First-principles data

PBEsol on HSE06 geometries gives a complex of interstitial H and Al incorporated on the Hf sublattice in orthorhombic HfO2 (Pca2_1) (charge -1, spin 1/2, about C1 symmetry, nucleus: O with 4 Hf at 2.10 to 2.27 Å, 2.27 Å from the atom with the most spin) (remark: this charge is never the stable one; the electron may be partly the host's own) an isotropic ¹⁷O HFCC of -8.42 MHz, an anisotropic ¹⁷O hyperfine coupling constant b (A∥ = a + 2b) of -6.12 MHz and a Voronoi atomic spin population ρ of 0.085 electrons.